Computed values

* p(2×2) asymmetric-dimer reconstruction of bare Ge(100), etch step NF3(g) → F (on 1 Ge) + NF2 (on 1 Ge) (NF3 breaking its N-F bond), 1.28 nm² surface cell: r²SCAN+rVV10 (remark: not checked against measurements) adsorption energy of the unreacted molecule (negative = exothermic) -0.26 eV, reaction energy referenced to the separated reactants -3.25 eV
* substitutional N at the S site in a freestanding 2H-MoS2 monolayer under a tensile biaxial strain of 4%: r²SCAN+rVV10 (remark: a lower bound, as the guest's own compounds aren't counted; not checked against measurements) defect formation energy in the neutral charge state, Mo-rich limit, N2 gas as the N reservoir 0.83 eV, defect formation energy in the neutral charge state, S-rich limit, N2 gas as the N reservoir 2.14 eV
* CCHCHC adsorbed on Ni(111): rev-vdW-DF2 (remark: this method missed its lab check) formation energy w.r.t. CH4(g) + H2(g) 4.78 eV
* a free-standing (100) film of 4 cation layers cut from polar orthorhombic (Pca21) ZrO2, polar axis c, bare: r²SCAN+rVV10 (remark: not checked against measurements; it may have no barrier to the lower form; only metastable) surface stress component parallel to the 5.06 Å lattice vector (positive = tensile) -0.95 N/m, surface stress τ transverse to the 5.06 Å unit-cell edge (τ > 0 tensile) 0.10 N/m, magnitude of the surface shear stress along the 5.06 Å cell edge 1.96 N/m
* glassy InGaZnO4, O atom (bonded to 2 In, 1 Ga and 1 Zn; 2.99 Å from the defect) at an O vacancy (charge 0; the missing O was bonded to 3 In and 1 Zn; nearest metals Zn at 1.6 Å, In at 2.0 Å, In at 2.3 Å, In at 2.5 Å and Zn at 3.0 Å): DFT-r2SCAN (remark: such values missed their lab check; a learned potential made the glass) nuclear quadrupole coupling constant C_Q of ¹⁷O 1.95 MHz, asymmetry parameter of the nuclear quadrupole interaction 0.30
* a Ga dangling bond (backed by three As) near the interface of HfO2 on GaAs(110), 0.9 Å into the GaAs from interface 1, the upper (110) face of GaAs against HfO2, Fermi level at the VBM of GaAs, against H2 molecules: DFT-r2SCAN (remark: one site in one model; not checked against measurements) defect formation energy with the hydrogen-passivated site as the starting structure, charge +1 0.10 eV, defect formation energy with the hydrogen-passivated site as the starting structure, charge 0 0.82 eV, defect formation energy with the hydrogen-passivated site as the starting structure, charge -1 1.66 eV
* reaction NH3* + O* → NH2* + OH* on the Co(0001) surface: harmonic transition-state theory on RPBE//rev-vdW-DF2 common logarithm of the rate constant of the back reaction in s⁻¹ per site, at 300 °C and unit coverages 8.3
* He–Sc pair (neutral atoms, isolated), lowest electronic state found, classical scattering, repulsive part of the potential, vs. center-of-mass energy: scalar-relativistic PBE0 (remark: not checked against measurements) transport cross section at 100 eV 1.27 Å², transport cross section at 300 eV 0.578 Å², transport cross section at 1000 eV 0.211 Å², transport cross section at 3000 eV 0.0647 Å²
* D019 Ir3Mo: DFT-PBEsol (remark: not checked against measurements) spin-summed Fermi surface area 33.6 Å⁻², average carrier speed at the Fermi level 5.67 ×10⁵ m/s, density of states at the Fermi level 0.577 states/(eV atom)
* amorphous HfO2 with 6.7 OH/nm², reaction O-[C5H13O2Si]* + Hf(OtBu)4 → O-Hf(OtBu)3* + [C5H13O2Si]OtBu* (Hf(OtBu)4 = tetrakis(tert-butoxo)hafnium) at a full inhibitor layer of trimethoxy(propyl)silane (bound by Si(nPr)(OMe)3 + H* → SiC5H13O2* + CH4O; 2.5 per nm²), less one molecule per cell,, 1.19 nm² supercell: ωB97M-V//r²SCAN+rVV10 (remark: not checked against measurements; an unconfirmed saddle; one patch of a glass that a learned potential made) E_TS relative to the separated reactants 0.11 eV
* gas-phase dissociative ionization e⁻ + Me2SO2 → CH3SO2⁺ + CH3 + 2 e⁻, parent molecule: dimethyl sulfone: ωB97M-V//ωB97X-D3(BJ) (remark: not checked against measurements) 0 K thermochemical limit for the reaction 11.75 eV
* amorphous In-Ga-Zn-O (In:Ga:Zn = 2:3:1), O atom (bonded to 1 In, 1 Ga and 2 Zn; 2.84 Å from the defect) at an O vacancy (charge +2; the missing O was bonded to 1 In and 2 Ga; nearest metals In at 2.2 Å, Ga at 2.2 Å, Ga at 2.3 Å, In at 3.4 Å and Zn at 3.4 Å): DFT-r2SCAN (remark: not checked against measurements; a learned potential made the glass; without the cell's charged background, about 0.2 eV higher per unit of positive charge; with the core hole its sign may differ) initial-state ΔBE(O 1s) vs. the O mean in the defect-free film 0.49 eV, O 1s binding energy shift without final-state effects, relative to the same atom in the absence of the defect 0.34 eV